Calculated properties

Compound; Case; Method; Greatest force pulling the OH back [eV/Å]; Rise of the OH at the greatest force [Å]; Angle of its flight from the normal (as the OH comes clear) [degrees]; Kinetic energy of its lateral motion (as the OH comes clear) [eV]; Kinetic energy of its rotation and vibration (as the OH comes clear) [eV]; Kinetic energy of the slab (as the OH comes clear) [eV]
GaAs(110), with one OH on each top Ga and one H on each top As; recoil ejection of OH from the surface, kick along the outward normal to the group OH as a whole, which has 1 O-Ga bond to the surface and whose O lies 0.49 Å below the highest atom, 1.35 nm² cell at 0 K, one trajectory after a recoil of 4.743 eV; r2SCAN molecular dynamics; 2.86; 0.53; 34; 0.17; 0.01; 0.12